Calculated properties

Crystal; Space group; Method; Remark; Result
Br₈PbSnSr₂; C2/m, No. 12; MS1; -; hole mass (harmonic mean over directions) 1.213 m_e
ordered Mg₀.₅Hg₀.₅S; I4̄2d, No. 122; mTASK; -; hole mass (harmonic mean over directions) 0.840 m_e
ordered Ga₀.₂Al₀.₈As; Cm, No. 8; r2SCAN+D4+SOC; -; hole mass (harmonic mean over directions) 0.234 m_e
LiRhS₂; P3̄m1, No. 164; r2SCAN meta-GGA; -; hole mass (harmonic mean over directions) 1.221 m_e
Be₂P₂Sr; P3̄m1, No. 164; r2SCAN meta-GGA; -; hole mass (harmonic mean over directions) 0.287 m_e
Cd₂O₆SbY; R3, No. 146; mBJ; -; hole mass (harmonic mean over directions) 3.372 m_e
As₄Cl₄S₃Se; Cm, No. 8; r2SCAN+D3(BJ); -; "hole mass (harmonic mean over directions) 1.730 m_e; highest zone-centre vibration of the computed cell 375.3 cm⁻¹"
ordered Ba₀.₅Sr₀.₅PbO₃; Imm2, No. 44; mBEEF; doubtful; hole mass (harmonic mean over directions) 0.848 m_e
ordered Cs₀.₅Rb₁.₅S; P4̄m2, No. 115; DFT (PBEsol); -; "hole mass (harmonic mean over directions) 2.083 m_e; shear modulus (Hill average) 7.27 GPa; Young's modulus (Hill average) 19.09 GPa; elastic constant C11 26.38 GPa; elastic constant C12 14.28 GPa"
ordered RbLiSe₀.₅Te₀.₅; P4mm, No. 99; DFT (PBEsol); -; "hole mass (harmonic mean over directions) 0.802 m_e; shear modulus (Hill average) 12.71 GPa; Young's modulus (Hill average) 31.87 GPa; elastic constant C11 42.24 GPa; elastic constant C12 9.36 GPa"
ordered Mg₀.₅Cd₀.₅PtO₃; R3, No. 146; vdW-DF3-opt1; -; hole mass (harmonic mean over directions) 2.006 m_e
GePtZr; F4̄3m, No. 216; LDA+SOC; -; hole mass (harmonic mean over directions) 0.352 m_e
Rb3BrI2; P-3m1; PBEsol+D3(BJ); -; hole mass (harmonic mean over directions) 1.165 m_e
GePb₂S₂Se; I4/mmm, No. 139; DFT (PBEsol); doubtful: the gap is so narrow that the bands may be inverted; hole mass (harmonic mean over directions) 0.123 m_e
CaMgS2; P4/mmm; DFT-LDA; -; "hole mass (harmonic mean over directions) 0.431 m_e; shear modulus (Hill average) 48.59 GPa; Young's modulus (Hill average) 119.5 GPa; elastic constant C11 136.3 GPa; elastic constant C12 53.12 GPa"
ordered K₁.₅Na₀.₅Te₂O₅; Pm, No. 6; r2SCAN meta-GGA; doubtful; hole mass (harmonic mean over directions) 2.687 m_e
HgNa₂S₃SeSn; P1, No. 1; r2SCAN meta-GGA; -; "hole mass (harmonic mean over directions) 0.692 m_e; shear modulus (Hill average) 7.77 GPa; Young's modulus (Hill average) 21.39 GPa; highest zone-centre vibration of the computed cell 341.0 cm⁻¹; energy of mixing from Na2HgSnSe4 and Na2HgSnS4 in the I-4 structure 0.887 meV/atom; Poisson's ratio (Hill average) 0.377"
Ba2SrSO6; Fm-3m; optB88-vdW; -; "hole mass (harmonic mean over directions) 1.991 m_e; shear modulus (Hill average) 66.97 GPa; Young's modulus (Hill average) 169.3 GPa; elastic constant C11 228.5 GPa; elastic constant C12 65.22 GPa"
BiInO₆Sb₂; Pc, No. 7; PBEsol+D3(BJ); doubtful; hole mass (harmonic mean over directions) 2.420 m_e
ordered MgInI₀.₅Br₁.₅Cl; Fmmm, No. 69; MS2; -; hole mass (harmonic mean over directions) 0.536 m_e
AuCl₄K₅; C2/m, No. 12; DFT (PBEsol); -; "hole mass (harmonic mean over directions) 2.000 m_e; shear modulus (Hill average) 8.87 GPa; Young's modulus (Hill average) 22.64 GPa; Poisson's ratio (Hill average) 0.276; longitudinal speed of sound in a polycrystal 3.194 km/s"
CaCrF₆In; P312, No. 149; DFT (PBEsol); -; "hole mass (harmonic mean over directions) 2.739 m_e; shear modulus (Hill average) 10.03 GPa; Young's modulus (Hill average) 27.28 GPa; elastic constant C11 65.22 GPa; elastic constant C12 45.03 GPa; elastic constant C13 21.87 GPa"
InN₃ScY; P2/m, No. 10; DFT (PBEsol); doubtful; hole mass (harmonic mean over directions) 0.415 m_e
ordered Ga₀.₆Al₀.₄P₀.₈As₀.₂; R3m, No. 160; r2SCAN meta-GGA; -; hole mass (harmonic mean over directions) 0.292 m_e
B₂N₅Sc₃; R3m, No. 160; DFT (PBEsol); -; hole mass (harmonic mean over directions) 4.866 m_e
ordered Cd₀.₆₂₅Mg₀.₃₇₅Se₀.₅Te₀.₅; R3m, No. 160; DFT (PBEsol); -; hole mass (harmonic mean over directions) 0.290 m_e
Bi₂I₂STe; P3m1, No. 156; r2SCAN+rVV10; -; hole mass (harmonic mean over directions) 0.839 m_e
ordered CdS₀.₄Te₀.₆; Imm2, No. 44; DFT (PBEsol); doubtful: the gap is so narrow that the bands may be inverted; hole mass (harmonic mean over directions) 0.398 m_e
O₁₆Sc₇Sr₄Y; Pm, No. 6; r2SCAN meta-GGA; -; "hole mass (harmonic mean over directions) 2.080 m_e; highest zone-centre vibration of the computed cell 651.5 cm⁻¹; energy of mixing from SrY2O4 and SrSc2O4 in the Pnma structure 11.65 meV/atom"
Li2BaSe2; I4/mmm; PBEsol+D3; -; hole mass (harmonic mean over directions) 0.515 m_e
Al₆As₇Ga; I4̄m2, No. 119; r2SCAN+rVV10; -; hole mass (harmonic mean over directions) 0.252 m_e
As₅In₆P; C222, No. 21; r2SCAN+D3(BJ)-ATM; -; hole mass (harmonic mean over directions) 0.057 m_e